DFT results

Task: estimate the r²SCAN result for tetragonal In5IrTh (space group P4/mmm).
Answer: nearest neighbours (Ir–In) 2.77 Å, nearest neighbours (In–In) 2.93 Å and nearest neighbours (Th–In) 3.29 Å

Task: estimate the r²SCAN result for tetragonal NbSbTi2 (space group P4/mmm).
Answer: energy of formation -0.40 eV/atom

Task: estimate the r²SCAN result for monoclinic AgCuSr3 (space group C2/m).
Answer: elastic constant (C44) 11.9 GPa, elastic constant (C55) 10.2 GPa, elastic constant (C66) 8.5 GPa, elastic constant (C15) 6.7 GPa, elastic constant (C25) -0.5 GPa and elastic constant (C35) 5.0 GPa

Q: What does r²SCAN give for tetragonal Be3MnTi4 (space group P4/mmm)?
A: The plasma frequency is 2.66 eV, the rms Fermi velocity is 3.05 ×10⁵ m/s, the resistivity times mean free path is 22.7 ×10⁻¹⁶ Ω m², the lowest plasma frequency is 1.46 eV, the highest plasma frequency is 3.10 eV and the resistivity times mean free path along best axis is 17.0 ×10⁻¹⁶ Ω m².

Task: estimate the r²SCAN result for monoclinic AlCrLa2S6 (space group P21/c).
Answer: hole mass (at 13° from the normal to the ab plane) 0.96 m_e, hole mass (along b) 2.9 m_e and hole mass (at 13° from a) 3.1 m_e

Experiment gives BaMnSnS4 (Fdd2) a band gap of 1.9 eV (orthorhombic).
Task: estimate the r²SCAN+rVV10 result for BaMnSnS4 (space group Fdd2).
Answer: theoretical least direct gap 2.23 eV and theoretical band gap with spin-orbit coupling 2.21 eV

Experiment gives NaB(OH)4 (P-1) a refractive index of 1.484 (at 589 nm, greatest principal value).
Q: What does r²SCAN shifted to the HSE06 gap give for NaB(OH)4 (space group P212121)?
A: The refractive index at long wavelengths is 1.49, the electronic permittivity is 2.23, the refractive index at 589 nm is 1.50, the birefringence at long wavelengths is 0.012, the birefringence at 589 nm is 0.012 and the Abbe number is 86.

Q: What does r²SCAN+rVV10 shifted to the HSE06 gap give for C10H8CuN2O6PV (space group P-1)?
A: The onset of direct absorption at 1 per μm is 3.74 eV, the theoretical onset above band gap is 0.00 eV, the onset of direct absorption at 10 per μm is 4.62 eV, the direct absorption at 589 nm is 0.00 per μm and the efficiency of an ideal solar cell 0.5 μm thick by direct absorption is 0.2 %.